First-principles data

| Crystal | Space group | Method | Refractive index at 589 nm (at 26° from c) | Refractive index at 589 nm (at 11° from a) | Refractive index at 589 nm (along b) |
|---|---|---|---|---|---|
| CsUO$_3$Cl | P2$_1$/m, #11 | r²SCAN shifted to the HSE06 gap+SOC | 1.81 | 1.84 | 1.91 |